First-principles data

compound	symmetry	system	method	remark	result
Mo	Im-3m	La migration by the vacancy mechanism, on Mo's site, paired with a vacancy of Mo	optB86b-vdW on r²SCAN geometries	the same calculation in r2SCAN missed its lab check on differences between solutes	Ea for diffusion, equilibrium cv 3.75 eV; activation energy of diffusion at a fixed vacancy concentration 0.85 eV
anatase TiO2 with 1 Nd for Ti and 1 Ta for Ti in 16 formula units	-	lowest arrangement found, stress-free, space group P1, the ideal anatase cell's axes a ≤ b	r²SCAN+rVV10	not checked against measurements; functionals disagree on whether it's polar; the cell is polar, so this may be a frozen ferroelectric's response; includes local shifts around the defects	ionic dipole moment per unit volume from formal charges 5.8 μC/cm²
a-Al2O3 with OH coverage of 7.2 nm⁻²	-	surface O atom (bonded to H and Al, and to Hf of the adsorbate; donating an H bond to O; 0.6 Å below the adsorbate-free surface's top heavy atom) beside intact adsorbed Hf(MeCp)2Me(OMe), 0.45 nm⁻² coverage	PBEsol ΔSCF on r²SCAN+rVV10 geometries	its lab check passed, but had no case like this; one small patch, and a learned potential made the glass; the surface is metastable, as it has a lower form; a bond of the surface opens	O 1s core ionization energy (relative to the vacuum level of the surface with no adsorbate, calibrated using one experimental peak) 536.40 eV; O 1s chemical shift referenced to the substrate's own O 1s line 0.36 eV
Ni(CH2CHCH2)2* → Ni(CH2CHCH2)(CH2CHCH)* + H* step on Si-terminated NiSi2(111) at a CH2CHCH2 precoverage of 5.2 nm⁻²	-	slab area 1.15 × 10⁻¹⁴ cm² per cell	harmonic transition-state theory on optB88-vdW//rev-vdW-DF2	the same calculation in rev-vdW-DF2 missed its lab check on clean surfaces' barriers; the layer has a lower arrangement that the search missed; the layer rearranges into a higher form than its reference, and a lower one may exist; the search may have missed a lower arrangement of the layer; any barrier to entering the layer is left out; may be too fast, as any rise to the separated fragments isn't counted	log10(reaction probability per collision from the gas) at 300 °C, site blocking by the layer ignored -15.2